Calculated properties

When monoclinic VSb4 (space group C2/c) is calculated with PET-OMat-S (machine-learned potential) (remark: without LO-TO splitting), the highest zone-center phonon is 242 cm-1.

We ran r2SCAN meta-GGA on NaGeCl3 (space group R3c) (+2.25% biaxial strain in the (0001) plane, other dimensions held) (remark: without LO-TO splitting) and found that its highest zone-center phonon is 312 cm-1.

We ran DFT (PBEsol) on Ti3MgC (space group Pm-3m) (on the lattice of Ti3AlC) (remark: without LO-TO splitting) and found that its highest zone-center phonon is 713 cm-1.

We ran r2SCAN meta-GGA on cubic NaAg3ZrSe4 (space group P-43m) (+2% biaxial strain parallel to (111), zero out-of-plane strain) (remark: without LO-TO splitting) and found that its highest zone-center phonon is 265 cm-1.

When ReNi5 (space group Cmmm) is calculated with HSE06 hybrid DFT (remark: without LO-TO splitting), the highest zone-center phonon is 282 cm-1.

We ran MACE-MPA-0 (machine-learned potential) on tetragonal Pb2AlNbO6 (space group P4/mmm) (remark: without LO-TO splitting) and found that its highest zone-center phonon is 655 cm-1.

When Mg5SeTe4 (space group I-4m2) (-2% biaxial strain in the (001) plane) is calculated with r2SCAN meta-GGA (remark: without LO-TO splitting), the highest zone-center phonon is 306 cm-1.

We ran r2SCAN meta-GGA on BaSrCdMoO6 (space group F-43m) (remark: without LO-TO splitting) and found that its highest zone-center phonon is 832 cm-1.

When hexagonal CaHgO2 (space group P63/mmc) is calculated with DFT (PBEsol) (remark: without LO-TO splitting), the highest zone-center phonon is 726 cm-1.

We ran HSE06 hybrid DFT on epsilon-titanium monoxide (remark: without LO-TO splitting) and found that its highest zone-center phonon is 605 cm-1.

When monoclinic TaWCu2 (space group Pm) is calculated with EAM (force field) (remark: without LO-TO splitting), the highest zone-center phonon is 232 cm-1.

We ran DFT (PBEsol) on cubic Cs2NaAlF6 (ε_biax = +2% in the (001) plane) (remark: without LO-TO splitting) and found that its highest zone-center phonon is 524 cm-1.

We ran HSE03 on tetragonal Ni4Zn3Al (space group I4/mmm) (remark: without LO-TO splitting) and found that its highest zone-center phonon is 323 cm-1.

When rhombohedral CsLaTe2 (space group R3m) is calculated with DFT (PBEsol) (remark: without LO-TO splitting), the highest zone-center phonon is 140 cm-1.

When cubic MgY3N (space group Pm-3m) (ε_biax = +3% in the (001) plane) is calculated with PET-OMAD-S (machine-learned potential) (remark: without LO-TO splitting), the highest zone-center phonon is 388 cm-1.

We ran r2SCAN meta-GGA on tetragonal GaAl4As5 (space group I-4) (remark: without LO-TO splitting) and found that its highest zone-center phonon is 358 cm-1.